Computed values

## Nb-N bond breaking at the oxidized surface of niobium nitride (modeled by the cluster NbO(OH)2-NHNbO(OH)2) by an aqueous F⁻ etchant, 3 additional explicit waters, etchant concentration 1 mol/L, via initial coordination of the entering group to the metal
ωB97M-V/SMD//B3LYP-D4 results
remark: this method missed its lab check; includes the metal's uptake of water; the metal may hold too few waters; forms with a further bridge, which can be much lower, were left out
ΔG$_{RC}$ relative to isolated reactants (T = 25 °C): -45.9 kJ mol⁻¹
activation free energy from the separated reactants to the first transition state (Nb–F bond formation) at 25 °C: -40.5 kJ mol⁻¹
ΔG(INT) relative to isolated reactants (bond unbroken, new metal-bound group other than H₂O, T = 25 °C): -96.6 kJ mol⁻¹
product-complex free energy at 25 °C, referenced to the free reactants: -128.0 kJ mol⁻¹

## acid-assisted Si–F hydrolysis of Si(OH)$_3$-F in water (acid: H$_3$O⁺), plus 3 explicit H2O, etchant conc. 1 M, proceeding associatively
ωB97M-V/C-PCM//B3LYP-D4 results
remark: this method missed its lab check; probably too high, as the hydronium must stay beside the bond
ΔG$_{RC}$ relative to isolated reactants (T = 25 °C): 35.2 kJ mol⁻¹
activation free energy from the separated reactants to the first transition state (Si–O bond formation) at 25 °C: 67.3 kJ mol⁻¹
free energy of the adduct intermediate relative to the isolated reactants at 25 °C: 69.0 kJ mol⁻¹
ΔG‡ of TS2 (Si–F scission with 2 H transfers, 25 °C) measured from the separated reactants: 103.9 kJ mol⁻¹
product-complex free energy at 25 °C, referenced to the free reactants: 67.9 kJ mol⁻¹

## breaking of the Ge-O bond in a cluster model of GeO$_2$, GeCl$_2$(OH)-OGeH$_3$, by HF with H$_3$O⁺ participation in the aqueous phase, with 3 extra water molecules treated explicitly, 1 mol L⁻¹ preassembled etchant, via an associative pathway
ωB97M-V/SMD//B3LYP-D4 results
remark: this method missed its lab check
ΔG$_{RC}$ relative to isolated reactants (T = 25 °C): 28.5 kJ mol⁻¹
Gibbs free energy difference ΔG at 25 °C of transition state 1 (Ge-F formation accompanied by H transfer) with respect to the sum of the isolated reactants: 39.9 kJ mol⁻¹
G(first intermediate, adduct) − G(separated reactants) at 25 °C: 26.5 kJ mol⁻¹
G(INT2, adduct) − G(separated reactants) at 25 °C: 12.5 kJ mol⁻¹
product-complex free energy at 25 °C, referenced to the free reactants: 19.7 kJ mol⁻¹

## the aqueous cleavage of the Si-Ge bond of SiF3-GeH3 (a cluster model of SiGe) by HF, 3 further explicit waters, etchant at 1 mol/L, associative path
LC-ωPBE-D3(BJ)/SMD//B3LYP-D4 results
remark: this method missed its lab check
ΔG$_{RC}$ relative to isolated reactants (T = 25 °C): 34.9 kJ mol⁻¹
ΔG(separated reactants → TS1) for Si-F formation with 2 H transfers at 25 °C: 38.0 kJ mol⁻¹
G(first intermediate, adduct) − G(separated reactants) at 25 °C: 8.5 kJ mol⁻¹
G$_{rel}$(TS2) at 25 °C (Si–Ge bond rupture, isolated reactants = 0): 108.8 kJ mol⁻¹
free energy of intermediate 2, with the bond cleaved and a new group on the centre, relative to the isolated reactants at 25 °C: 90.6 kJ mol⁻¹
relative Gibbs energy of transition state 3 (Si-O formation and 2 H transfers, separated reactants = 0, 25 °C): 98.0 kJ mol⁻¹

## HCl-induced splitting of the Si–N bond in a water-solvated silicon nitride cluster (Si(NHSiH$_3$)$_2$(OH)-NHSiH$_3$), with 3 extra water molecules treated explicitly, 1 mol L⁻¹ preassembled etchant, via an associative pathway
PBE0-D3(BJ)/SMD//B3LYP-D4 results
remark: this method missed its lab check
ΔG$_{RC}$ relative to isolated reactants (T = 25 °C): 1.0 kJ mol⁻¹
activation free energy from the separated reactants to the first transition state (Si–Cl bond formation) at 25 °C: 46.4 kJ mol⁻¹
free energy of the adduct intermediate relative to the isolated reactants at 25 °C: 40.1 kJ mol⁻¹
G$_{rel}$(TS2) at 25 °C (Si–N bond rupture, isolated reactants = 0): 52.7 kJ mol⁻¹
product-complex free energy at 25 °C, referenced to the free reactants: 15.6 kJ mol⁻¹

## aqueous cleavage of the Si-O bond of Si(OSiH3)2(CH3)-OSiH3 (a cluster model of a low-k organosilicate) by water (helped by H2PO4⁻), plus 3 explicit H2O, etchant conc. 1 M, proceeding associatively
LC-ωPBE-D3(BJ)/SMD//B3LYP-D4 results
remark: this method missed its lab check
ΔG$_{RC}$ relative to isolated reactants (T = 25 °C): 22.2 kJ mol⁻¹
activation free energy from the separated reactants to the first transition state (Si–O bond formation) at 25 °C: 81.1 kJ mol⁻¹
G(first intermediate, adduct) − G(separated reactants) at 25 °C: 73.0 kJ mol⁻¹
G(INT2, adduct) − G(separated reactants) at 25 °C: 79.8 kJ mol⁻¹
ΔG‡ for Si-O cleavage with H transfer via TS3 measured from the separated reactants at 25 °C: 80.5 kJ mol⁻¹
product-complex free energy at 25 °C, referenced to the free reactants: 28.7 kJ mol⁻¹

## breaking of the Si–O bond by aqueous HF in a Si(NHSiH$_3$)$_2$(OH)-OSiH$_3$ cluster representing silicon oxynitride, plus 3 explicit H2O, etchant conc. 1 M, proceeding associatively
PBE0-D3(BJ)/SMD//B3LYP-D4 results
remark: this method missed its lab check
ΔG$_{RC}$ relative to isolated reactants (T = 25 °C): 29.2 kJ mol⁻¹
ΔG(separated reactants → TS1) for Si-F formation with 2 H transfers at 25 °C: 55.4 kJ mol⁻¹
G(first intermediate, adduct) − G(separated reactants) at 25 °C: 43.2 kJ mol⁻¹
G(INT2, adduct) − G(separated reactants) at 25 °C: 44.6 kJ mol⁻¹
ΔG(TS3, Si–O cleavage) vs. separated reactants at 25 °C: 48.9 kJ mol⁻¹
product-complex free energy at 25 °C, referenced to the free reactants: 15.3 kJ mol⁻¹

## Si–O bond scission by aqueous HF in the presence of H$_3$O⁺ for the SiH$_2$(OH)–OSiH$_3$ cluster model of hydrogen silsesquioxane (HSQ), with 3 extra water molecules treated explicitly, 1 mol L⁻¹ preassembled etchant, via an associative pathway
ωB97M-V/C-PCM//B3LYP-D4 results
remark: this method missed its lab check
ΔG$_{RC}$ relative to isolated reactants (T = 25 °C): 30.7 kJ mol⁻¹
ΔG(separated reactants → TS1) for Si-F formation with 3 H transfers at 25 °C: 64.8 kJ mol⁻¹
G(first intermediate, adduct) − G(separated reactants) at 25 °C: 20.1 kJ mol⁻¹
G(INT2, adduct) − G(separated reactants) at 25 °C: 63.5 kJ mol⁻¹
Gibbs energy of the third reaction intermediate (adduct) minus the summed Gibbs energies of the individual reactants at 25 °C: 26.4 kJ mol⁻¹
product-complex free energy at 25 °C, referenced to the free reactants: 14.3 kJ mol⁻¹

## Si–O bond cleavage in Si(OSiH$_3$)$_2$(OH)-OSiH$_3$ (SiO$_2$ cluster model) by HF with H$_3$PO$_4$ in aqueous solution, with 3 extra water molecules treated explicitly, 1 mol L⁻¹ preassembled etchant, via an associative pathway
r²SCAN-D4/SMD//B3LYP-D4 results
remark: this method missed its lab check
ΔG$_{RC}$ relative to isolated reactants (T = 25 °C): 22.7 kJ mol⁻¹
activation free energy from the separated reactants to the first transition state (Si–F bond formation) at 25 °C: 53.9 kJ mol⁻¹
G(first intermediate, adduct) − G(separated reactants) at 25 °C: 38.4 kJ mol⁻¹
G(INT2, adduct) − G(separated reactants) at 25 °C: 35.2 kJ mol⁻¹
ΔG(TS3, Si–O cleavage) vs. separated reactants at 25 °C: 39.7 kJ mol⁻¹
product-complex free energy at 25 °C, referenced to the free reactants: 15.3 kJ mol⁻¹

## GeH(GeH$_3$)$_2$-GeH$_3$ + CH3COOOH reaction (aqueous Ge-Ge oxidation, cluster model of Ge), +3 explicit H2O, 1 M etchant, 1-step oxidation
r²SCAN-D4/SMD//B3LYP-D4 results
remark: this method missed its lab check
ΔG$_{RC}$ relative to isolated reactants (T = 25 °C): 25.3 kJ mol⁻¹
Gibbs energy of the transition state relative to the separated reactants (2 Ge-O bonds form, Ge-Ge breaks and O-O breaks, 25 °C): 90.3 kJ/mol
product-complex free energy at 25 °C, referenced to the free reactants: -313.3 kJ mol⁻¹

## cleavage of the Al–O bond of the aluminum silicate cluster model Al(OH)$_2$(H$_2$O)-OSi(OH)$_3$ by HF$_2$⁻ in water, 1 M etchant, 3 more waters treated explicitly, bond from the metal to the incoming group forms first
r²SCAN-D4/SMD//B3LYP-D4 results
remark: this method missed its lab check; includes the metal's uptake of water; the metal may hold too few waters; forms with a further bridge, which can be much lower, were left out
ΔG$_{RC}$ relative to isolated reactants (T = 25 °C): -30.5 kJ mol⁻¹
Gibbs free energy difference ΔG at 25 °C of transition state 1 (Al-F formation accompanied by H transfer) with respect to the sum of the isolated reactants: -7.5 kJ mol⁻¹
free energy of intermediate 1 (bond not yet cleaved, new ligand other than water bound to the metal) at 25 °C with respect to the separated reactants: -63.3 kJ mol⁻¹
G$_{rel}$(TS2) at 25 °C (Al–F bond making, isolated reactants = 0): -37.6 kJ mol⁻¹
ΔG(IM2) relative to isolated reactants (bond unbroken, new metal-bound group other than H₂O, T = 25 °C): -93.8 kJ mol⁻¹
TS3 Gibbs energy vs. free reactants (3 H transfers, 25 °C): -47.3 kJ mol⁻¹

## Si–Si bond breaking by F⁻ attack on SiH$_2$(OH)-SiH(SiH$_3$)$_2$ in water (cluster model for Si), plus 3 explicit H2O, etchant conc. 1 M, proceeding associatively
PBE0-D3(BJ)/SMD//B3LYP-D4 results
remark: this method missed its lab check
ΔG$_{RC}$ relative to isolated reactants (T = 25 °C): 18.9 kJ mol⁻¹
activation free energy from the separated reactants to the first transition state (Si–F bond formation) at 25 °C: 41.8 kJ mol⁻¹
G(first intermediate, adduct) − G(separated reactants) at 25 °C: 34.1 kJ mol⁻¹
free energy of intermediate 2, with the bond cleaved and a new group on the centre, relative to the isolated reactants at 25 °C: 24.2 kJ mol⁻¹
ΔG(TS3, H transfer) vs. separated reactants at 25 °C: 32.5 kJ mol⁻¹
product-complex free energy at 25 °C, referenced to the free reactants: -38.0 kJ mol⁻¹

## the aqueous cleavage of the Ti-O bond of TiF3-OTi(OH)3 (a cluster model of TiO2) by H3PO4, 3 further explicit waters, etchant at 1 mol/L, a path on which the metal first binds the new group
ωB97M-V/C-PCM//B3LYP-D4 results
remark: this method missed its lab check; includes the metal's uptake of water; the metal may hold too few waters; forms with a further bridge, which can be much lower, were left out
ΔG$_{RC}$ relative to isolated reactants (T = 25 °C): -11.8 kJ mol⁻¹
Gibbs free energy difference ΔG at 25 °C of transition state 1 (Ti-O formation accompanied by H transfer) with respect to the sum of the isolated reactants: 2.5 kJ mol⁻¹
free energy of intermediate 1 (bond not yet cleaved, new ligand other than water bound to the metal) at 25 °C with respect to the separated reactants: -36.5 kJ mol⁻¹
ΔG‡(TS2, H transfer) measured from the separated reactants at 25 °C: -25.2 kJ mol⁻¹
ΔG(IM2) relative to isolated reactants (bond unbroken, new metal-bound group other than H₂O, T = 25 °C): -28.8 kJ mol⁻¹
ΔG(TS3, Ti–O cleavage) vs. separated reactants at 25 °C: 7.7 kJ mol⁻¹

## aqueous Si(CH$_2$SiH$_3$)F$_2$-CH$_2$SiH$_3$ + F⁻ reaction (Si-C cleavage, SiC or SiCO cluster model), plus 3 explicit H2O, etchant conc. 1 M, proceeding associatively
ωB97M-V/SMD//B3LYP-D4 results
remark: this method missed its lab check
ΔG$_{RC}$ relative to isolated reactants (T = 25 °C): 33.1 kJ mol⁻¹
activation free energy from the separated reactants to the first transition state (Si–F bond formation) at 25 °C: 35.2 kJ mol⁻¹
free energy of the adduct intermediate relative to the isolated reactants at 25 °C: 17.5 kJ mol⁻¹
Gibbs energy of the second transition state relative to the separated reactants (Si-O forms, Si-C breaks and H transfer, 25 °C): 158.7 kJ/mol
product-complex free energy at 25 °C, referenced to the free reactants: -76.7 kJ mol⁻¹

## aqueous oxidation of the Si-H bond of Si(OSiH3)3-H (a cluster model of silicon's native oxide) by H2O2 with NH3, 3 additional explicit water molecules, 1 M preassociated etchant, stepwise oxidation
ωB97M-V/SMD//B3LYP-D4 results
remark: this method missed its lab check
ΔG$_{RC}$ relative to isolated reactants (T = 25 °C): 35.8 kJ mol⁻¹
activation free energy from the separated reactants to the first transition state (Si–O bond formation) at 25 °C: 66.5 kJ mol⁻¹
free energy of the adduct intermediate relative to the isolated reactants at 25 °C: 33.3 kJ mol⁻¹
ΔG(isolated reactants → TS2) at 25 °C (H-O forms while Si-H and O-O break in TS2): 91.0 kJ mol⁻¹
product-complex free energy at 25 °C, referenced to the free reactants: -434.2 kJ mol⁻¹

## aqueous cleavage of the Si-H bond of Si(BH3⁻)(SiH3)(OH)-H (a cluster model of silicon with boron) by OH⁻, plus 3 explicit H2O, etchant conc. 1 M, proceeding associatively
r²SCAN-D4/SMD//B3LYP-D4 results
remark: this method missed its lab check; continuum solvation is poor at so high a charge
ΔG$_{RC}$ relative to isolated reactants (T = 25 °C): 13.0 kJ mol⁻¹
activation free energy from the separated reactants to the first transition state (Si–O bond formation) at 25 °C: 71.6 kJ mol⁻¹
G(first intermediate, adduct) − G(separated reactants) at 25 °C: 67.5 kJ mol⁻¹
G$_{rel}$(TS2) at 25 °C (Si–H bond rupture, isolated reactants = 0): 71.5 kJ mol⁻¹
free energy of intermediate 2, with the bond cleaved and a new group on the centre, relative to the isolated reactants at 25 °C: 23.7 kJ mol⁻¹
ΔG(TS3, H transfer) vs. separated reactants at 25 °C: 23.9 kJ mol⁻¹

## H$_3$O⁺-assisted hydrolysis of Ga(OH)$_2$(H$_2$O)–AsH$_2$ (a cluster mimicking GaAs) at the Ga–As bond in water, 2 more waters included explicitly, 1 mol dm⁻³ etchant, proceeds by hydrolysis
LC-ωPBE-D3(BJ)/SMD//B3LYP-D4 results
remark: this method missed its lab check; includes the metal's uptake of water; the metal may hold too few waters
ΔG$_{RC}$ relative to isolated reactants (T = 25 °C): -20.4 kJ mol⁻¹
Gibbs energy of the first transition state relative to the separated reactants (3 H transfers, 25 °C): 36.1 kJ/mol
G(intermediate) − G(separated reactants) at 25 °C (bond intact, no new metal-bound group other than water): -1.9 kJ mol⁻¹
product-complex free energy at 25 °C, referenced to the free reactants: -3.9 kJ mol⁻¹

## H$_3$PO$_4$-promoted cleavage of the Si–F bond by H2O in aqueous Si(OSiH$_3$)$_3$–F (a model cluster for fluorinated SiO$_2$), plus 3 explicit H2O, etchant conc. 1 M, proceeding associatively
r²SCAN-D4/SMD//B3LYP-D4 results
remark: this method missed its lab check
ΔG$_{RC}$ relative to isolated reactants (T = 25 °C): 30.8 kJ mol⁻¹
activation free energy from the separated reactants to the first transition state (Si–O bond formation) at 25 °C: 53.8 kJ mol⁻¹
G(first intermediate, adduct) − G(separated reactants) at 25 °C: 46.9 kJ mol⁻¹
ΔG‡ for Si-F cleavage with H transfer via TS3 measured from the separated reactants at 25 °C: 62.8 kJ mol⁻¹
product-complex free energy at 25 °C, referenced to the free reactants: 32.7 kJ mol⁻¹

## neutral aqueous hydrolysis of Si(NH$_2$)$_3$–N(CH$_3$)$_2$ (a cluster mimicking SiCN) at the Si–N bond, associative pathway in pure water, 3 extra explicit H2O
LC-ωPBE-D3(BJ)/SMD//B3LYP-D4 results
remark: this method missed its lab check
ΔG$_{RC}$ relative to isolated reactants (T = 25 °C): 2.0 kJ mol⁻¹
activation free energy from the separated reactants to the first transition state (Si–O bond formation) at 25 °C: 50.9 kJ mol⁻¹
free energy of the adduct intermediate relative to the isolated reactants at 25 °C: -12.3 kJ mol⁻¹
G$_{rel}$(TS2) at 25 °C (Si–N bond rupture, isolated reactants = 0): -7.6 kJ mol⁻¹
product-complex free energy at 25 °C, referenced to the free reactants: -47.6 kJ mol⁻¹

## aqueous cleavage of the Si-O bond of SiF-O at a corner of the cage Si4O6, whose other corners bear H (a cluster model of SiO2) by HF2⁻, plus 3 explicit H2O, etchant conc. 1 M, proceeding associatively
LC-ωPBE-D3(BJ)/SMD//B3LYP-D4 results
remark: this method missed its lab check
ΔG$_{RC}$ relative to isolated reactants (T = 25 °C): 35.3 kJ mol⁻¹
activation free energy from the separated reactants to the first transition state (Si–F bond formation) at 25 °C: 39.0 kJ mol⁻¹
G(first intermediate, adduct) − G(separated reactants) at 25 °C: -4.6 kJ mol⁻¹
Gibbs free energy of TS2 (Si–F bond formation with H transfer) relative to the separated reactants at 25 °C: 5.0 kJ mol⁻¹
G(INT2, adduct) − G(separated reactants) at 25 °C: -24.8 kJ mol⁻¹
product-complex free energy at 25 °C, referenced to the free reactants: -79.5 kJ mol⁻¹

## Si-Br bond cleavage in SiH$_2$(SiH$_3$)-Br (cluster model of halogen-etched Si) by aqueous HF$_2$⁻, plus 3 explicit H2O, etchant conc. 1 M, proceeding associatively
ωB97M-V/SMD//B3LYP-D4 results
remark: this method missed its lab check
ΔG$_{RC}$ relative to isolated reactants (T = 25 °C): 31.4 kJ mol⁻¹
free energy of the adduct intermediate relative to the isolated reactants at 25 °C: -29.4 kJ mol⁻¹
Gibbs energy of the second transition state relative to the separated reactants (Si-O forms and Si-Br breaks, 25 °C): -10.0 kJ/mol
product-complex free energy at 25 °C, referenced to the free reactants: -42.0 kJ mol⁻¹

## HF-induced splitting of the Si–N bond in a water-solvated silicon nitride cluster (Si(NH$_2$)F$_2$-NHSiH$_3$), plus 3 explicit H2O, etchant conc. 1 M, proceeding associatively
r²SCAN-D4/SMD//B3LYP-D4 results
remark: this method missed its lab check
ΔG$_{RC}$ relative to isolated reactants (T = 25 °C): 17.8 kJ mol⁻¹
ΔG(separated reactants → TS1) for Si-F formation with 4 H transfers at 25 °C: 31.0 kJ mol⁻¹
G(first intermediate, adduct) − G(separated reactants) at 25 °C: -48.7 kJ mol⁻¹
G$_{rel}$(TS2) at 25 °C (Si–O bond making, isolated reactants = 0): -20.4 kJ mol⁻¹
G(INT2, adduct) − G(separated reactants) at 25 °C: -35.5 kJ mol⁻¹
TS3 Gibbs energy vs. free reactants (3 H transfers, 25 °C): -31.9 kJ mol⁻¹

## aqueous cleavage of the Si-C bond of Si(OH)3-C≡CH (a cluster model of a low-k film, as made or after a plasma) by HF, plus 3 explicit H2O, etchant conc. 1 M, proceeding associatively
ωB97M-V/C-PCM//B3LYP-D4 results
remark: this method missed its lab check
ΔG$_{RC}$ relative to isolated reactants (T = 25 °C): 17.5 kJ mol⁻¹
ΔG(separated reactants → TS1) for Si-F formation with 2 H transfers at 25 °C: 67.4 kJ mol⁻¹
free energy of the adduct intermediate relative to the isolated reactants at 25 °C: 38.5 kJ mol⁻¹
relative Gibbs energy of TS2 at 25 °C (Si-C cleavage and 2 H transfers, separated reactants = 0): 94.6 kJ mol⁻¹
product-complex free energy at 25 °C, referenced to the free reactants: -64.5 kJ mol⁻¹

## aqueous Si–N bond cleavage in Si(NHSiH$_3$)$_3$-NH$_2$ (Si3N4 cluster model) by H2O with the assistance of HF, plus 3 explicit H2O, etchant conc. 1 M, proceeding associatively
LC-ωPBE-D3(BJ)/SMD//B3LYP-D4 results
remark: this method missed its lab check
ΔG$_{RC}$ relative to isolated reactants (T = 25 °C): -7.1 kJ mol⁻¹
Gibbs free energy difference ΔG at 25 °C of transition state 1 (Si-O formation accompanied by H transfer) with respect to the sum of the isolated reactants: 39.6 kJ mol⁻¹
free energy of the adduct intermediate relative to the isolated reactants at 25 °C: 10.3 kJ mol⁻¹
product-complex free energy at 25 °C, referenced to the free reactants: -63.2 kJ mol⁻¹